Calculated properties

Q: What does v2-sregTM give for a substitutional Te impurity at the Mo site (Te_{Mo}) in MoVO₅ [P4/n] (1 in every 4 substituted)?
A: The density of electronic states g(E) within roughly 0.4 eV on either side of the Fermi level is 0.152 states/eV per atom, the spin polarization near the Fermi level is 68.56 %, the total magnetization of the cell is 1.998 μB and the maximum local spin moment is 0.459 μB.

Q: What does PBEsol give for Ti2VMoC4 [R3m]?
A: The density of electronic states g(E) within roughly 0.4 eV on either side of the Fermi level is 0.424 states/eV per atom.

Q: What does PBEsol give for neutral antisite La on the Sr sublattice (La_{Sr}) in Ti₂LaSrO₆ [I4̄2m] (40-atom host supercell)?
A: The density of electronic states g(E) within roughly 0.4 eV on either side of the Fermi level is 0.325 states/eV per atom.

Q: What does rMS-RPBEl give for a neutral native Ti interstitial (Tiᵢ) in InTi₃S₆ [R3̄] (40-atom host supercell)?
A: The density of electronic states g(E) within roughly 0.4 eV on either side of the Fermi level is 0.440 states/eV per atom.

Task: estimate the r2SCAN+SOC result for Al substituting for Zn in Sc4AgZn [P4/mmm] (1 in 4).
Answer: density of electronic states g(E) within roughly 0.4 eV on either side of the Fermi level 1.248 states/eV per atom

Q: What does r2SCAN+D3(BJ) give for a neutral Mo vacancy (site 2 of 2) in ZrMoN2 [R-3] (48-atom cell) (remark: doubtful: a reported test of magnetic order or of stability may not show what is said of it)?
A: The density of electronic states g(E) within roughly 0.4 eV on either side of the Fermi level is 0.314 states/eV per atom.

Task: estimate the vdW-DF2 result for a neutral La monovacancy (V_{La}) (14-fold site) in AgLa₃N [Cmcm] (30-atom host supercell).
Answer: density of electronic states g(E) within roughly 0.4 eV on either side of the Fermi level 0.955 states/eV per atom

Q: What does HSE06 give for a neutral Ar interstitial (Arᵢ) in Ru₂ScP₂ [I4/mmm] (25-atom host supercell)?
A: The density of electronic states g(E) within roughly 0.4 eV on either side of the Fermi level is 0.231 states/eV per atom.

Q: What does PBEsol give for Fe4Ni3Pt3Cu2 [I4/mmm]?
A: The density of electronic states g(E) within roughly 0.4 eV on either side of the Fermi level is 0.853 states/eV per atom, the spin polarization near the Fermi level is -22.65 %, the maximum local spin moment is 2.678 μB and the mixing energy relative to Fe₂Ni₃Cu and Fe₂Pt₃Cu in the P4/mmm structure is -15.11 meV atom⁻¹.

Task: estimate the PBEsol result for a substitutional In impurity at the Sn site (In_{Sn}) in SnScBa₂O₆ [Fm3̄m] (1 in every 4 substituted).
Answer: density of electronic states g(E) within roughly 0.4 eV on either side of the Fermi level 0.740 states/eV per atom

Q: What does HSE06 give for Pt substituting for Ni in TiNiAl2 [P3m1] (1 in 9)?
A: The density of electronic states g(E) within roughly 0.4 eV on either side of the Fermi level is 0.362 states/eV per atom.

Task: estimate the HSEsol result for a neutral N vacancy in Ti4N [Pm-3m] (35-atom cell).
Answer: density of electronic states g(E) within roughly 0.4 eV on either side of the Fermi level 0.711 states/eV per atom

Task: estimate the LDA result for a neutral Si monovacancy (V_{Si}) in TiHfSi [Pnma] (24-atom host supercell).
Answer: density of electronic states g(E) within roughly 0.4 eV on either side of the Fermi level 1.029 states/eV per atom

Q: What does HSE06 give for a neutral Co monovacancy (V_{Co}) (next to 7 Co, 1 Cu and 4 Ni) in CuNi₃Co₆ [Amm2] (30-atom host supercell)?
A: The density of electronic states g(E) within roughly 0.4 eV on either side of the Fermi level is 0.265 states/eV per atom, the spin polarization near the Fermi level is -20.68 %, the total magnetization of the cell is 40.68 μB and the maximum local spin moment is 2.203 μB.

Q: What does HSEsol give for neutral antisite Ni on the Se sublattice (Ni_{Se}) in Bi₂Ni₃Se₂ [I2₁3] (28-atom host supercell)?
A: The density of electronic states g(E) within roughly 0.4 eV on either side of the Fermi level is 0.300 states/eV per atom.

Task: estimate the PBEsol result for a substitutional Sb impurity at the Mg site (Sb_{Mg}) (11-fold site) in Mg₉Si₅ [P6₃/m] (1 in every 18 substituted).
Answer: density of electronic states g(E) within roughly 0.4 eV on either side of the Fermi level 0.202 states/eV per atom

Task: estimate the rev-vdW-DF2 result for a neutral Ba monovacancy (V_{Ba}) in Al₂PtBa [R3m] (32-atom host supercell).
Answer: density of electronic states g(E) within roughly 0.4 eV on either side of the Fermi level 0.564 states/eV per atom

Q: What does LDA give for a substitutional As impurity at the P site (As_{P}) in Pt₅MgP [P4/mmm] (1 in every 4 substituted)?
A: The density of electronic states g(E) within roughly 0.4 eV on either side of the Fermi level is 0.428 states/eV per atom.

Task: estimate the HSE06 result for P substituting for N (next to 3 Mo and 3 W) in WMo2CrN4 [P-6m2] (1 in 16) (remark: doubtful: the cells may differ in a second way, such as a distortion that only some of them made, so their differences needn't come from the stated change).
Answer: density of electronic states g(E) within roughly 0.4 eV on either side of the Fermi level 0.361 states/eV per atom

Q: What does PBEsol give for Tl substituting for In in La3InO [R-3m] (1 in 7)?
A: The density of electronic states g(E) within roughly 0.4 eV on either side of the Fermi level is 0.710 states/eV per atom.

Q: What does HSE06 give for Cu₃Si₂ [R3̄m]?
A: The density of electronic states g(E) within roughly 0.4 eV on either side of the Fermi level is 0.230 states/eV per atom.

Task: estimate the PBEsol result for a substitutional Lu impurity at the Y site (Lu_{Y}) in pyrochlore Mo₂Y₂O₇ (1 in every 8 substituted).
Answer: density of electronic states g(E) within roughly 0.4 eV on either side of the Fermi level 0.313 states/eV per atom, spin polarization near the Fermi level 81.81 %, total magnetization of the cell 16 μB and maximum local spin moment 1.087 μB

Q: What does PBEsol give for V₃TaTi₄C₄ [R3m]?
A: The density of electronic states g(E) within roughly 0.4 eV on either side of the Fermi level is 0.811 states/eV per atom.

Q: What does r2SCAN give for a neutral Al monovacancy (V_{Al}) (site 1 of 2) in Al₄Y₅La [P4/mmm] (40-atom host supercell)?
A: The density of electronic states g(E) within roughly 0.4 eV on either side of the Fermi level is 0.669 states/eV per atom.

Task: estimate the HSE06 result for a neutral In monovacancy (V_{In}) in In₂PtHf₆ [P6̄2m] (27-atom host supercell).
Answer: density of electronic states g(E) within roughly 0.4 eV on either side of the Fermi level 0.615 states/eV per atom

Q: What does LDA give for AlSc₄N₃ [P6₃/mmc]?
A: The density of electronic states g(E) within roughly 0.4 eV on either side of the Fermi level is 0.285 states/eV per atom.

Task: estimate the vdW-DF result for CuY₂Mg₃ [P6₃/mmc].
Answer: density of electronic states g(E) within roughly 0.4 eV on either side of the Fermi level 1.053 states/eV per atom

Task: estimate the r2SCAN+rVV10 result for Cr₂V₃ [I4/mmm].
Answer: density of electronic states g(E) within roughly 0.4 eV on either side of the Fermi level 1.165 states/eV per atom

Q: What does r2SCAN give for Cd substituting for Cu in CaCuO2 [P4/mmm] (25% Cd)?
A: The density of electronic states g(E) within roughly 0.4 eV on either side of the Fermi level is 0.141 states/eV per atom.

Q: What does PBEsol give for a substitutional Sc impurity at the Zr site (Sc_{Zr}) (site 1 of 2) in a sheet of SnZr₄Se₁₀ (x_Sc = 6.25%)?
A: The density of electronic states g(E) within roughly 0.4 eV on either side of the Fermi level is 0.140 states/eV per atom.

Q: What does HISS give for a substitutional Ta impurity at the Nb site (Ta_{Nb}) (site 2 of 3) in Nb₇Ti [I4/mmm] (1 in every 28 substituted)?
A: The density of electronic states g(E) within roughly 0.4 eV on either side of the Fermi level is 1.176 states/eV per atom.

Q: What does r2SCAN+SOC give for L12 Pt₃Fe (remark: not the ground state)?
A: The density of electronic states g(E) within roughly 0.4 eV on either side of the Fermi level is 0.835 states/eV per atom, the maximum local spin moment is 3.514 μB and the magnitude of the largest atomic orbital magnetic moment is 0.078 μB.
When Pt3Fe (Pm-3m) is measured, the ordered moment is 3.3 μB (Cu3Au type, for Fe, atomically ordered, neutron diffraction).